At the finite-field PBEsol level, those unreacted O-H bonds that were held in place (2 per cell) around the step O-H* + TiCl4 → O-TiCl3* + HCl on hydroxylated m-HfO2(-111) surface (OH coverage: 2.3 nm⁻² terminal, 2.3 nm⁻² bridging) (1.3 nm² cell) (remark: not checked against measurements; the product may have lower forms; each bond is taken as a local mode) shows an integrated molar absorption coefficient summed over their IR stretching bands (after the step, field normal to the surface) of 21 km/mol.

At the finite-field PBEsol level, those unreacted O-H bonds that were held in place (4 per cell) around the step O-HfBr3* + H → O-HfBr2* + HBr (earlier: HfBr4 binds at O-H and loses Br as HBr) on α-cristobalite SiO2(101) with 4.9 single silanols per nm² (1.6 nm² cell) (remark: not checked against measurements; each bond is taken as a local mode) shows a sum of the infrared intensities of their stretching vibrations before the step, for light polarized along the surface normal of 31 km/mol.